DFT results

Compound  Space group  System  Method  Remark  Defect formation energy [eV]
zinc diarsenide  #98  Zn_As⁰ center, zinc-rich, 24 atoms/cell  TPSS  doubtful: it includes the strain energy of another functional's geometry  1.7
ZnMoO4  C2/m  neutral Mo vacancy (site 2 of 2), 24-atom cell, from the pure elements  vdW-DF-cx  -  10.5
Sr₂Rh₄CuSb₃  #115  Krᵢ⁰ center, 30-atom supercell, referenced to the pure elements  PBEsol  doubtful: it relaxed to a cell whose proportions differ from the given one's by over 8%  5.2
Ti₂Te₃  #148  V_Ti⁰ center (8-fold site), tellurium-rich, 30 atoms/cell  r2SCAN  -  -0.9
In₆NPAs₄  #6  V_In⁰ center (site 5 of 6), 24-atom supercell, referenced to the pure elements  PBEsol  -  2.3
In2Ga5As6Sb  Imm2  neutral Ga-on-As antisite (site 4 of 6), 28-atom cell, from the pure elements  r2SCAN  -  2.2
WPt₆In  #123  V_Pt⁰ center (next to 4 In and 8 Pt), 32-atom supercell, referenced to the pure elements  MS1  doubtful: it includes the strain energy of another functional's geometry  0.7
VRu₂Ga  #225  Ru_Ga⁰ center, 32-atom supercell, referenced to the pure elements  SOGGA  doubtful: it includes the strain energy of another functional's geometry  2.5